Simulation summary

Task: estimate the r2SCAN+rVV10 result for CsNa<sub>2</sub>P (space group Pmmn, #59).
Answer: ΔE<sub>f</sub> -0.42 eV per atom

Q: What does r2SCAN + spin-orbit coupling give for AgCeO<sub>5</sub>V (space group C2/c, #15)?
A: The spin splitting of the valence band is 0.00 meV, the valence-band spin-splitting constant is 0.00 eV Å, the energy separation of the spin-split conduction bands is 0.00 meV and the SOC-induced spin-splitting parameter α (conduction band) is 0.00 eV Å.

Q: What does r2SCAN meta-GGA give for CuGa<sub>2</sub> (space group I4/mcm, #140)?
A: The C<sub>11</sub> is 162 GPa, the C<sub>12</sub> is 71.8 GPa, the C<sub>13</sub> is 65.5 GPa, the C<sub>33</sub> is 160 GPa, the C<sub>44</sub> is 22.2 GPa and the C<sub>66</sub> is 37.9 GPa.

Q: What does r2SCAN meta-GGA give for Sr2GaAl (space group P21/m)?
A: The distance between the nearest gallium and aluminum atoms is 2.60 Å and the distance between the nearest strontium and aluminum atoms is 3.38 Å.

Task: estimate the r2SCAN+rVV10 result for C<sub>4</sub>I<sub>2</sub>O<sub>4</sub>Ru (space group C2/c, #15).
Answer: number of electrons in occupied 4d states per Ru atom 7.0, occupied Ru 4d band center relative to the valence band maximum -3.63 eV, number of electrons in occupied 2p states per C atom 2.1, occupied C 2p band center relative to the valence band maximum -6.55 eV, number of electrons in occupied 2p states per O atom 4.3 and occupied O 2p band center relative to the valence band maximum -6.78 eV

Task: estimate the r2SCAN meta-GGA result for open-framework Si (Si24).
Answer: nearest-neighbour Si–Si distance 2.33 Å

Q: What does r2SCAN meta-GGA give for IrRh<sub>4</sub>Ta<sub>5</sub> (space group P4/mmm, #123) (remark: metallic, and in good metals electrons carry most of the heat)?
A: The Pugh's ratio B/G is 2.83, the longitudinal acoustic velocity is 4.93 km s⁻¹, the shear sound velocity is 2.41 km s⁻¹, the average speed of sound is 2.71 km s⁻¹, the T<sub>D</sub> is 323 K and the glass limit of κ<sub>lat</sub> is 0.87 W/m·K.

Q: What does r2SCAN meta-GGA give for Y3NiRu (space group Pmmn)?
A: The width of the photon-energy range with hyperbolic dispersion is 0.00 eV and the mean imaginary part of the interband dielectric function from 800 to 2500 nm is 34.